DFT results

Calculations on Co₂FeAl(110) (Fm3̄m) deposited on CaTiO₃(001) (Pnma) with r2SCAN+rVV10 with HSE06 band edges (remark: this method failed a lab check: a barrier's change between two metals on one substrate) yield an electron Schottky barrier of 0.348 eV and a hole Schottky barrier of 3.58 eV. Calculations on C₃CrV₂ in P6̄m2, no. 187 with r²SCAN yield a max. atomic moment of 0.58 μB, a magnetization of 0.35 T, a Fermi-level spin polarization magnitude of 30 % and a FM stabilisation energy against the most favourable competing order of 24 meV per magnetic atom. With r²SCAN, we obtain for calcium hafnium oxide in R3c, no. 161 a volume of 13.0 Å^3/atom. Calculations on SrS(100) (Fm3̄m) with a HgIn(112̄0) (R3̄m) overlayer with r2SCAN+rVV10 yield a closest atomic contact across the interface of 2.77 Å and an interface dipole potential step ΔV of 1.53 eV.